Compound, Symmetry, Case, experimental value, Functional, Remark, Result
BrNTi2, P-6m2, "(11-20) facet, 9.3 Å thick film", -, DFT (PBE), -, density of states within about 0.2 eV of the Fermi energy 0.812 states/eV per atom
LuBiV2O8, I-4, -, -, r2SCAN meta-GGA, doubtful, harmonic mean of the directional hole effective masses 1.573 m_e
ordered SnS0.75Se1.25, Pm, -, -, PET-OMAD-S+D3(BJ) (machine-learned potential), -, formation energy per atom -0.45 eV per atom
cubic diamond (C), -, "(111) facet, H-terminated 16.4 Å slab", -, DFT-LDA, doubtful: it includes the strain energy of another functional's geometry, E_surf with the bulk solid and H2 molecules as reference states -1.060 J m⁻²
1T-HfSe2, P-3m1, "2D sheet, thickness of 2 layers", -, PBE+D3(BJ), doubtful, harmonic mean of the directional hole effective masses 0.179 m_e
HfPtSSe3, Cm, -, -, DFT-LDA, doubtful: it includes the strain energy of another functional's geometry, formation energy per atom -0.88 eV per atom
Ag, -, "(111) surface slab, slab thickness of about 12 Å", -, DFT (PBEsol), -, density of states within about 0.2 eV of the Fermi energy 0.277 states/eV per atom
Ge2N2O, Imm2, "(110) surface, 11.8 Å film", -, HSE06 hybrid DFT, -, calculated band gap E_g 2.98 eV
InO6Sc2Y, R3, -, -, r2SCAN meta-GGA, -, calculated band gap E_g 4.55 eV
AlCo2Rh, Pmmm, "(110) facet, 4.2 Å thick film", -, DFT (PBEsol), -, average distance from each atom to its closest neighbor 2.454 Å; film thickness measured between the outermost atomic centers 2.534 Å; shortest interatomic distance 2.397 Å
Ir2MoO8W, P-1, -, -, DFT (PBEsol), -, density ρ 9.941 g/cm³; average distance from each atom to its closest neighbor 1.962 Å; unit-cell parameter a 4.630 Å; lattice constant b 5.563 Å; cell parameter along the c axis 5.578 Å; average distance from W to its 6 nearest neighbors 1.956 Å
bcc In, -, "(111) facet, 6.4 Å thick film", -, DFT-LDA, -, density of states within about 0.2 eV of the Fermi energy 0.519 states/eV per atom
AgTaS3, Pnma, "Ca substituting for Ag, 12.5% Ca", -, DFT (PBEsol), -, calculated largest spacing between adjacent energy levels near the Fermi level 0.225 eV; calculated gap between the highest occupied and lowest unoccupied levels 0.000 eV
As2Cu2Sr, P-3m1, "S incorporated on the As sublattice (SAs), 8.33% S doping", -, r2SCAN meta-GGA, -, unit-cell parameter a 4.071 Å; cell parameter along the c axis 7.140 Å; mean distance between the dopant and its 4 nearest neighbours 2.459 Å; lattice volume change on a per-atom basis -0.637 %
CdIn2, -, "(001) film, about 8 Å thick ({111} on the underlying cubic axes)", -, DFT (PBEsol), "doubtful: the k-mesh, or the interpolation on it, may be too coarse", density of states within about 0.2 eV of the Fermi energy 0.642 states/eV per atom
AlB2-type ScB2, P6/mmm, "(11-20) surface, 10.9 Å film", "bulk ScB2 (P6/mmm): band gap = 0 eV (a metal, no gap)", DFT (PBE), -, calculated band gap E_g 0.00 eV
rutile-type IrO2, -, "(001) facet, 9.5 Å thick film", -, DFT (PBEsol), -, workfunction 5.06 eV
rock-salt MgO, -, "(001) facet, 12.7 Å thick film", "bulk MgO (magnesia, Fm-3m): band gap = 7.8 eV", PBE+D3(BJ), -, calculated band gap E_g 3.62 eV
GePt3Si2Ti3, P3, "Hf incorporated on the Ti sublattice (HfTi), substitution level 1/9", -, DFT (PBE), -, unit-cell parameter a 6.519 Å; cell parameter along the c axis 3.789 Å; mean distance between the dopant and its 15 nearest neighbours 3.018 Å; lattice volume change on a per-atom basis 0.991 %
HfSe2Te2Zr, P2/m, -, -, DFT (PBE), doubtful: it includes the strain energy of another functional's geometry, formation energy per atom -1.07 eV per atom
Al2In4Te3Se3, -, sheet, -, DFT (PBEsol), doubtful, ionisation energy 5.56 eV
InAlGa2O6, R3, -, -, DFT-LDA, -, formation energy per atom -2.45 eV per atom
Mo, Im-3m, "(311) facet, 6.6 Å thick film", -, DFT (PBEsol), -, average distance from each atom to its closest neighbor 2.565 Å; film thickness measured between the outermost atomic centers 5.723 Å; shortest interatomic distance 2.513 Å
CdHgS4Sn, I-4, -, -, DFT (PBEsol), -, calculated largest spacing between adjacent energy levels near the Fermi level 0.942 eV; calculated gap between the highest occupied and lowest unoccupied levels 0.942 eV
As3Ga8P3Sb2, Pm, "neutral As antisite on the Ga site (AsGa) (site 2 of 8), 32-atom supercell", -, r2SCAN meta-GGA, -, "avg. 1NN radial relaxation around the defect (+ outward, − inward) 0.086 Å; largest atomic shift in the host crystal 0.127 Å"
NiRu3Si8, Pm-3m, -, -, r2SCAN meta-GGA, doubtful, density of states within about 0.4 eV of the Fermi energy 0.417 states/eV per atom
MoTe2, -, 2D sheet, -, revPBE, -, workfunction 4.31 eV
Bi2GeTe4, R-3m, "Sb incorporated on the Bi sublattice (SbBi), substitution level 1/8", undoped Bi2GeTe4 (R-3m): band gap = 0.2 eV (0 K), HSEsol, -, calculated largest spacing between adjacent energy levels near the Fermi level 0.775 eV; calculated gap between the highest occupied and lowest unoccupied levels 0.775 eV
Si2N2O, Cmc21, "(110) surface, 9.4 Å film", -, DFT-LDA, -, ionisation energy 7.17 eV
CrGeTe3, R-3, "2D sheet, 1L nanosheet", -, DFT-LDA, -, electron band mass 0.68 m_e
TiSi2-type Ge2Ti, -, "(001) facet, 8.8 Å thick film", -, DFT (PBE), -, density of states within about 0.2 eV of the Fermi energy 0.935 states/eV per atom
low cristobalite (O2Si), -, -, O2Si (phase not stated): band gap = 9.0 eV (indirect), HSEsol, -, calculated band gap E_g 7.28 eV